crystal, symmetry, system, method, remark, result
HfNb2N3, P-3m1, same cell size and shape as HfZr2N3, PBEsol, -, mean NN distance 2.259 angstrom; mean bond length between the Nb site and its 6 nearest neighbours 2.269 angstrom
TaSbO5, Pm, +3.6% [010] uniaxial strain, PBE, -, energy relative to the unstrained structure 30.08 meV per atom; stress along the uniaxial loading direction (positive for tension) 18.84 GPa
NbZrO4, P-4m2, "(100) biaxial strain, ε = +1.5%", PET-OMat-S (machine-learned potential), -, volume per atom 11 Å³/atom
MgScSe2I, I-4m2, under 4.5 GPa pressure, LDA, -, calculated minimum direct energy gap 1.696 eV
ordered In0.5Ga0.5As, Fdd2, -, HSE06, doubtful: it includes the strain energy of another functional's geometry, energy difference ΔE with respect to the Pmn21 ordered configuration -7.788 meV per atom
SrPbZr2O6, P4/mmm, on the lattice of SrCaZr2O6, WC, -, calculated minimum direct energy gap 3.143 eV
Hf3S4Se2, P-3m1, -, rev-vdW-DF2, doubtful: the gap is so narrow that the bands may be crossed or inverted, calculated minimum direct energy gap 0.897 eV
ordered In0.75Ga0.25Se0.5S0.5, P3m1, "(0001) biaxial strain, ε = +3%", PBE0@PBE, -, calculated E_gap 0.6 eV
Sc2AuAlGe2, Pmm2, -, PBEsol, -, volume per atom 18 Å³/atom
Ni7Ru, Fm-3m, -, AM05, -, DOS spin polarization near EF -44.68 %; maximum local spin moment 0.754 μB
orthorhombic LuCrO3, -, under 9 GPa pressure, PET-OMat-S+D3(BJ) (machine-learned potential), not the ground state, lowest zone-center optical phonon frequency (negative if imaginary) 82.14 cm⁻¹
TaPtAl2, I4/mmm, -, PBEsol, -, D(E) averaged from about 0.2 eV below to about 0.2 eV above EF 0.575 states/eV per atom; average vF 3.598 10⁵ m/s